diamond (carbon), biaxially strained by -1.5% in the (001) plane
functional: GFN1-xTB (tight binding)
remark: without LO-TO splitting
top zone-centre optical mode: 1351 cm-1
observed: unstrained C (diamond, Fd-3m): highest zone-centre phonon 1332 cm⁻¹ (single crystal, Raman)